beta-Si3N4, (Ge_Si + C_N) complex, charge 0, spin 1/2, on the N site with 3 Si at a mean 1.73 Å, about Cs symmetry, nucleus: N with 2 Si at 1.72 Å and 1 Ge at 1.82 Å, 3.02 Å from the atom with the most spin, mean of 2 alike; PBEsol on HSE06 geometries; a_iso(¹⁴N): 1.11 MHz; dipolar hyperfine coupling T of ¹⁴N (A∥ = A_iso + 2T): 0.71 MHz; quadrupolar coupling constant C_Q for nitrogen-14: -2.58 MHz; Voronoi atomic spin population ρ: 0.011 electrons
the gas-phase dissociative ionization e⁻ + HNEt2 → CH3CH2NHCH2CH2⁺ (rearranged) + H + 2 e⁻, parent molecule: diethylamine; B2GP-PLYP-D3(BJ)//ωB97X-D3(BJ) (remark: this method's mean absolute error is over its lab check's limit); thermochemical threshold at 0 K: 8.94 eV